Computed values

Task: estimate the r2SCAN+D3(BJ) result for a two-dimensional structure of Sn₂NbS₄Se₂ in C2/m (layer count 1).
Answer: ΔHf -0.61 eV atom⁻¹

Task: estimate the HSE06 result for wurtzite-stannite Cu₂MgSiS₄.
Answer: ΔHf -0.85 eV atom⁻¹